L21 Co₂MnSn ((001) plane strained biaxially by +1.5%) was studied in r²SCAN, where its density of states within about 0.2 eV of the Fermi energy equals 0.475 states/eV per atom, its Fermi-surface average of v_F equals 4.579 10⁵ m/s, its spin polarisation near the Fermi level equals 8.19 %, its largest atomic spin magnetic moment equals 3.494 μ_B, its elastic strain energy equals 4.258 meV atom⁻¹ and its mean in-plane normal stress in the tension-positive convention equals 3.446 GPa. Experiment gives unstrained Co2MnSn (L2_1, Fm-3m) an ordered moment of 3.6 μB (for Mn).
Within BLYP, Ag₂NiSi (space group I4/mmm, No. 139) is found to have a density of states within about 0.2 eV of the Fermi energy of 0.492 states/eV per atom and a Fermi-surface average of v_F of 5.958 10⁵ m/s.
Within AM05, MoTiV₂ (space group F4̄3m, No. 216) is found to have a density of states within about 0.2 eV of the Fermi energy of 1.816 states/eV per atom and a Fermi-surface average of v_F of 3.528 10⁵ m/s.
AuHf₂V (space group P4/mmm, No. 123) was studied in GGA-PBEsol (remark: doubtful: the average over energy may be far from the value at the Fermi level itself, and can even change the other way), where its density of states within about 0.2 eV of the Fermi energy equals 1.080 states/eV per atom.
MnCo2AuN (space group P4/mmm) (on the lattice of MnCo2CuN) was studied in GGA-PBEsol, where its density of states within about 0.2 eV of the Fermi energy equals 0.927 states/eV per atom, its spin polarisation near the Fermi level equals -19.38 % and its largest atomic spin magnetic moment equals 2.315 μ_B.
Within DFT-LDA, Ag₂Al₃Cu (space group Cmmm, No. 65) is found to have a density of states within about 0.2 eV of the Fermi energy of 0.381 states/eV per atom.
Within r²SCAN, Hg₂MgSSe₂ (space group P3m1, No. 156) is found to have a density of states within about 0.2 eV of the Fermi energy of 0.335 states/eV per atom.
Within MS0, Al₂Mg₆N (space group Fm3̄m, No. 225) (with the lattice vectors of Mg₆In₂N) is found to have a density of states within about 0.2 eV of the Fermi energy of 0.449 states/eV per atom.
Within r2SCAN+D3(BJ), AlIn₂MgSr₂ (space group Cm, No. 8) (uniaxial strain ε = +2.25% along [010]) is found to have a density of states within about 0.2 eV of the Fermi energy of 0.379 states/eV per atom, an elastic strain energy of 3.309 meV atom⁻¹ and a uniaxial stress (+ tensile, − compressive) of 1.570 GPa.
Fe2Co (space group Fd-3m) (on the lattice of Fe2Pd) was studied in HSE, where its density of states within about 0.2 eV of the Fermi energy equals 0.341 states/eV per atom, its spin polarisation near the Fermi level equals -41.14 % and its largest atomic spin magnetic moment equals 3.051 μ_B.
Within r2SCAN+rVV10, Mg₂Rh₄SiZn (space group P4/mmm, No. 123) is found to have a density of states within about 0.2 eV of the Fermi energy of 0.285 states/eV per atom.
B₄V₃ (space group Immm, No. 71) (uniaxial strain ε = +2% along [100]) was studied in GGA-PBEsol, where its density of states within about 0.2 eV of the Fermi energy equals 0.403 states/eV per atom, its elastic strain energy equals 6.124 meV atom⁻¹ and its uniaxial stress (+ tensile, − compressive) equals 11.67 GPa.